{"compound": "C2H5 adsorbate on Rh(111) with a preadsorbed Me-amd density of 2.5 nm⁻²", "system": "1.57 nm² cell, Me-amd: N,N'-dimethylacetamidinate", "method": "optB88-vdW//rev-vdW-DF2", "remark": "the same calculation in rev-vdW-DF2 missed its lab check on clean surfaces; the clean surface's cell may differ in width", "change in adsorption energy from the clean surface (positive if weaker) [eV]": 0.00}
{"compound": "CH3O coadsorbed with EtCp on Ir(211) (EtCp preadsorbed at 1.6 nm⁻²)", "system": "simulation cell of 1.82 nm² in the surface plane", "method": "r2SCAN+rVV10//rev-vdW-DF2", "remark": "the same calculation in rev-vdW-DF2 missed its lab check on clean surfaces; the clean surface's cell may differ in width", "change in adsorption energy from the clean surface (positive if weaker) [eV]": 0.10}
{"compound": "Al(CH3)2Cl adsorbed on Al/Co-terminated CoAl(110) precovered with 3.3 PF3 per nm²", "system": "0.91 nm² cell", "method": "r2SCAN+rVV10//rev-vdW-DF2", "remark": "the same calculation in rev-vdW-DF2 missed its lab check on clean surfaces; an adsorbate has partly split; an adsorbed state may be short-lived; it may split as it lands; the slab's lower magnetic state isn't used", "change in adsorption energy from the clean surface (positive if weaker) [eV]": 0.06}
{"compound": "SiH2Cl2 adsorbed on the Si-terminated (10-12) face of TaSi2 after preadsorption of 7.9 CH3O species per nm²", "system": "simulation cell of 1.53 nm² in the surface plane", "method": "optB88-vdW//rev-vdW-DF2", "remark": "the same calculation in rev-vdW-DF2 missed its lab check on clean surfaces; the surface itself rearranges; the layer rearranges into a lower form than its reference; an adsorbed state may be short-lived; it may split as it lands; the layer has a lower arrangement that the search missed; the search may have missed a lower arrangement of the layer; may include a further rebuilding of the surface; it binds differently on the clean surface", "change in adsorption energy from the clean surface (positive if weaker) [eV]": 0.28}
{"compound": "NH2(ads) on Ru(10-15) with an initial acetylacetonate coverage of 1.8 per nm²", "system": "1.69 nm² cell, acac: acetylacetonate", "method": "r2SCAN+rVV10//rev-vdW-DF2", "remark": "the same calculation in rev-vdW-DF2 missed its lab check on clean surfaces; the clean surface's cell may differ in width", "change in adsorption energy from the clean surface (positive if weaker) [eV]": -0.16}
{"compound": "HCHO adsorbed on Mo(110) already carrying 1.7 C6H6 adsorbates per square nanometre", "system": "simulation cell of 1.75 nm² in the surface plane", "method": "RPBE//rev-vdW-DF2", "remark": "the same calculation in rev-vdW-DF2 missed its lab check on clean surfaces; the clean surface's cell may differ in width", "change in adsorption energy from the clean surface (positive if weaker) [eV]": 0.15}
{"compound": "H2 adsorbed on Al-terminated Al3Ta(110) precovered with 15.8 Ta per nm²", "system": "simulation cell of 1.4 nm² in the surface plane", "method": "optB88-vdW//rev-vdW-DF2", "remark": "the same calculation in rev-vdW-DF2 missed its lab check on clean surfaces; an adsorbed state may be short-lived; it may split as it lands; it binds differently on the clean surface", "change in adsorption energy from the clean surface (positive if weaker) [eV]": -0.31}
{"compound": "Si2Cl6* on Ni/Si-terminated NiSi(111) bearing 1.3 pre-adsorbed N,N′-diisopropylacetamidinate (iPr-amd) ligands per nm²", "system": "1.54 nm² cell, iPr-amd: N,N'-diisopropylacetamidinate", "method": "r2SCAN+rVV10//rev-vdW-DF2", "remark": "the same calculation in rev-vdW-DF2 missed its lab check on clean surfaces; the clean surface's cell may differ in width", "change in adsorption energy from the clean surface (positive if weaker) [eV]": -0.06}
{"compound": "SiH3N(CH3)2 adsorbed on Si-terminated MnP-structured RhSi(011) (b < a < c) precovered with 7.6 Cl nm⁻²", "system": "simulation cell of 1.58 nm² in the surface plane", "method": "RPBE//rev-vdW-DF2", "remark": "the same calculation in rev-vdW-DF2 missed its lab check on clean surfaces; the layer rearranges into a higher form than its reference, and a lower one may exist; an adsorbed state may be short-lived; it may split as it lands", "change in adsorption energy from the clean surface (positive if weaker) [eV]": 1.91}
{"compound": "Si2H6 adsorbed on Si-terminated Mo3Si(110) precovered with 8.9 Cl per nm²", "system": "simulation cell of 1.35 nm² in the surface plane", "method": "rev-vdW-DF2", "remark": "this method missed its lab check on clean surfaces; an adsorbed state may be short-lived; an adsorbate has partly split; it binds differently on the clean surface", "change in adsorption energy from the clean surface (positive if weaker) [eV]": 1.44}
{"compound": "Ni(CH2CHCH2)Cp adsorbed on Si-terminated NiSi2(111) precovered with 7.8 Cl per nm²", "system": "simulation cell of 1.15 nm² in the surface plane", "method": "optB88-vdW//rev-vdW-DF2", "remark": "the same calculation in rev-vdW-DF2 missed its lab check on clean surfaces; it binds differently on the clean surface", "change in adsorption energy from the clean surface (positive if weaker) [eV]": 1.00}
{"compound": "SiHI2 adsorbed on Ni-terminated δ-Ni2Si(100) (axes b < a < c) precovered with 5.7 Cl per nm²", "system": "1.05 nm² cell", "method": "RPBE//rev-vdW-DF2", "remark": "the same calculation in rev-vdW-DF2 missed its lab check on clean surfaces; an adsorbed state may be short-lived", "change in adsorption energy from the clean surface (positive if weaker) [eV]": 1.12}